Calculated properties

Crystal, System, Theory, Remark, E_elec(products) − E_elec(reactants) [eV], Gibbs free energy change at 200 °C for gaseous reactants and products each at 1 bar [eV], Gibbs free energy change at 300 °C for gaseous reactants and products each at 1 bar [eV], Gibbs free energy change at 400 °C for gaseous reactants and products each at 1 bar [eV]
the reaction Ni(iPr-dad)2(g) + 24 H2O(g) → Ni(s) + 12 CO2(g) + 4 HCN(g) + 38 H2(g), "iPr-dad: 1,4-diisopropyl-1,4-diazabutadiene", RPBE//rev-vdW-DF2, "this method missed its lab check, putting depositions too far uphill", 17.53, -6.31, -9.76, -13.30
reaction Ti(CH3)2Cp2(g) + 18 SiH2Cl2(g) → TiSi2(s) + 16 SiCl2(g) + 12 CH4(g) + 4 HCl(g), -, RPBE//rev-vdW-DF2, "this method missed its lab check, putting depositions too far uphill", 9.42, 1.03, -0.90, -2.80
reaction Ir(C2H4)2(acac)(g) + 9/2 CH3OH(g) → Ir(s) + Hacac(g) + 9/2 HCHO(g) + 4 CH4(g), "Hacac: acetylacetone (enol), acac: acetylacetonate", r²SCAN+rVV10//rev-vdW-DF2, "this method missed its lab check, putting depositions too far uphill", 0.39, -2.89, -3.44, -3.98
the reaction Rh(CH2CHCHCH2)Cp(g) + 1/2 CH3OH(g) → Rh(s) + CpH(g) + CH2CHCHCH2(g) + 1/2 HCHO(g), -, optB88-vdW//rev-vdW-DF2, "this method missed its lab check, putting depositions too far uphill", 0.33, -0.62, -0.80, -0.98
the reaction Cu(hfac)2(g) + 5 H2(g) + 8 O2(g) → Cu(s) + 10 CO2(g) + 12 HF(g), hfac: hexafluoroacetylacetonate, r²SCAN+rVV10//rev-vdW-DF2, "this method missed its lab check, putting depositions too far uphill", -38.42, -43.73, -44.95, -46.17
reaction WH2Cp2(g) + 10 H2O2(g) → W(s) + 10 CO2(g) + 16 H2(g), -, rev-vdW-DF2, "this method missed its lab check, putting depositions too far uphill", -26.75, -37.98, -39.73, -41.51
reaction Co(tmeda)Cl2(g) + CH3CH2OH(g) → Co(s) + tmeda(g) + CH3CHO(g) + 2 HCl(g), tmeda: tetramethylethylenediamine, rev-vdW-DF2, "this method missed its lab check, putting depositions too far uphill", 1.48, -0.21, -0.49, -0.77